According to r2SCAN, hexagonal Ga₂PCl (P6̄m2) has an electron effective mass of 0.83 m_e. At the SCAN level, trigonal SrMg₂P₂ (P3̄m1) shows an electron effective mass of 0.40 m_e. At the PBEsol level, a free-standing 2D crystal of Sb₂SeTe₂ (biaxial strain ε∥ = +2.25%) shows an electron effective mass of 0.09 m_e. According to r2SCAN, tetragonal PZT 50/50 (P4mm) (+2.4% biaxial strain in (001), no Poisson relaxation) (remark: doubtful) has an electron effective mass of 0.99 m_e. At the PBEsol level, SnC (R3m) shows an electron effective mass of 0.08 m_e. At the PBEsol level, cubic SnOS (P2₁3) (remark: doubtful: the gap is so narrow that the bands may be inverted) shows an electron effective mass of 0.07 m_e. At the PW91 level, monoclinic MgZn₃Cd₂O₆ (Cm) ((100) biaxial strain, ε = -2%) shows an electron effective mass of 0.14 m_e. According to r2SCAN, hexagonal sodium carbonate (P6₃/mmc) ((0001) biaxial strain, ε = +3%) has an electron effective mass of 0.60 m_e. According to LAK, cubic K₃MoI₆ (Fm3̄m) has an electron effective mass of 0.58 m_e. According to r2SCAN, tetragonal KLaGeO₄ (P4/nmm) has an electron effective mass of 0.39 m_e. According to r2SCAN, Sc2TaNbO8 (I-4) has an electron effective mass of 2.36 m_e. According to AM05, trigonal CdMg₃O₄ (P3m1) has an electron effective mass of 0.30 m_e. At the PBE level, In2AlP3 (P3m1) (-1.6% uniaxial strain along [0001]) shows an electron effective mass of 0.10 m_e. According to r2SCAN, HgZn3SeTe3 (P3m1) (at 3 GPa) has an electron effective mass of 0.11 m_e. At the rev-vdW-DF2 level, GeSn3Zn2O6 (P4mm) (remark: doubtful) shows an electron effective mass of 0.99 m_e. According to PBEsol, ZrS2 (P42/nmc) has an electron effective mass of 0.15 m_e. At the PBEsol level, AlSc2Ga3N6 (P3m1) (-1% uniaxial strain along [0001]) shows an electron effective mass of 0.42 m_e. According to LDA, tetragonal Ga₅P₂As₃ (I4̄m2) ((001) biaxial strain, ε = -0.8%) has an electron effective mass of 0.07 m_e. According to r2SCAN, monoclinic Cd₆Se₅Te (Cm) has an electron effective mass of 0.09 m_e. According to vdW-DF-cx, cubic BaCaTi₂O₆ (Fm3̄m) ((111) biaxial strain, ε = -1.5%) (remark: doubtful: the result may have an error that comes from the set-up or the analysis) has an electron effective mass of 0.55 m_e. At the PBE level, monoclinic LiPS₃ (C2/m) shows an electron effective mass of 1.65 m_e. At the PBE level, rhombohedral Os₄GeSi₃ (R3) (remark: doubtful) shows an electron effective mass of 1.26 m_e. At the rev-vdW-DF2 level, a free-standing 2D crystal of Hf₃S₅Se shows an electron effective mass of 0.42 m_e. Experimentally, unstrained Bi2Se3 (trigonal, R-3m) has an electron mass of 0.15 m_e (density-of-states). At the PBE+D3(BJ) level, Bi2Se3 (Pnma) (-4.5% biaxial strain in the (010) plane, other dimensions held) shows an electron effective mass of 0.22 m_e. At the PBEsol level, hexagonal W₃MoS₈ (P6̄m2) (remark: doubtful) shows an electron effective mass of 0.66 m_e. At the LAK level, GdVO4 (I41/amd) (+2% biaxial strain in the (110) plane) shows an electron effective mass of 1.16 m_e. According to LDA, tetragonal zirconium germanate (P4̄m2) has an electron effective mass of 0.27 m_e. At the r2SCAN level, orthorhombic WMoO₆ (Cmm2) (remark: doubtful) shows an electron effective mass of 0.43 m_e. According to PBEsol, rhombohedral Li₂NbVF₆ (R3) (remark: doubtful) has an electron effective mass of 2.74 m_e. At the GFN1-xTB (tight binding) level, WMoSSe3 (Cm) (-1.6% biaxial strain in the (100) plane) (remark: doubtful) shows an electron effective mass of 0.72 m_e. At the LAK level, cubic GeC₇ (P4̄3m) shows an electron effective mass of 0.42 m_e. According to rev-vdW-DF2, h-boron nitride (P6₃/mmc) has an electron effective mass of 0.53 m_e.